formula & system & theory & remark & E_pot − E_pot(slab at rest, projectile at ∞) [eV] \\
\hline
monolayer WS2 & one impact of a neutral 25 eV H atom, incident along the normal, on a line that passes 0.49 Å from S at the top and 1.42 Å from W 1.6 Å below the top, slab at 0 K, at the moment of the greatest force on the projectile & RPBE on r2SCAN geometries & not checked against measurements; the pseudopotentials make the closest collision's repulsion too low; one trajectory, not a mean & 23.49 \\
bare MgO(100) & one impact of a neutral 15 eV Ar atom, incident along the normal, on a line that passes 1.09 Å from O at the top and 1.11 Å from Mg at the top, slab at 0 K, at the moment of the greatest force on the projectile & r2SCAN & not checked against measurements; one trajectory, not a mean & 7.77 \\
monolayer MoS2 & one impact of a neutral 75 eV Ar atom, incident along the normal, aimed at a point 0.1 Å from the highest atom, which is S, on a line that passes 0.10 Å from S at the top and 1.73 Å from Mo 1.6 Å below the top, slab at 0 K, at the moment of the greatest force on the projectile & r2SCAN & not checked against measurements; one trajectory, not a mean & 34.44 \\
adsorbate-free W(110) & one impact of a neutral 50 eV Ar atom, incident along the normal, on a line that passes 1.57 Å from W at the top and 1.69 Å from W at the top, slab at 0 K, at the moment of the greatest force on the projectile & r2SCAN+rVV10 on r2SCAN geometries & not checked against measurements; one trajectory, not a mean & 33.12 \\